Computed values

rev-vdW-DF2 on r2SCAN+rVV10 geometries run on porous organosilicate glass (SiCOH) with two methyl groups to three Si (modelled as Si27C18O45H54), reaction Si-CH3 + H2O → Si-OH + CH4 of one molecule with one Si-CH3 bond, at one 1.84 Å bond picked as typical, with the attacked Si bonded to 3 O and 1 C, and the leaving C to 3 H and 1 Si at angles of 111°, 111° and 112° to the bond (remark: not checked against measurements; the glass is a bond-switching model) finished: energy of the pre-reaction complex relative to the gas-phase molecule and the bare glass = -0.10 eV
r2SCAN on r2SCAN+rVV10 geometries run on phosphosilicate glass with one P to eight Si (modelled as Si32P4O74), reaction P-O + HCl → P-Cl + H-O of one molecule with one P-O bond, at one 1.56 Å bond picked as typical, with the attacked P bonded to 4 O, and the leaving O to 1 P and 1 Si at an angle of 144° to the bond (remark: not checked against measurements; the glass is a bond-switching model) finished: energy of the pre-reaction complex relative to the gas-phase molecule and the bare glass = -0.22 eV
PBE0-D3(BJ) on r2SCAN+rVV10 geometries run on OH-containing amorphous SiO2 (OH/Si molar ratio 1/6, cell composition Si36O75H6), reaction Si-OH + H2 → Si-H + H2O of one molecule with one Si-OH bond, attack at Si 4-fold coordinated by O, leaving O linked to 1 H and 1 Si with a 118° bond angle, one 1.6 Å bond chosen for low product energy (remark: not checked against measurements; the glass is a bond-switching model) finished: energy of the pre-reaction complex relative to the gas-phase molecule and the bare glass = -0.15 eV
PBE0-D3(BJ) on r2SCAN+rVV10 geometries run on amorphous GeS2, reaction Ge-S + H2O → Ge-OH + H-S of one molecule with one Ge-S bond, at one 2.14 Å bond picked for a low transition state and for a low product, with the attacked Ge bonded to 3 S, and the leaving S to 2 Ge at an angle of 100° to the bond (remark: not checked against measurements; a learned potential made the glass) finished: energy of the pre-reaction complex relative to the gas-phase molecule and the bare glass = -1.41 eV